ZrSnO4 (zirconium tin oxide) (Cmmm) by HSE06@PBE -> calculated minimum vertical band gap 4.041 eV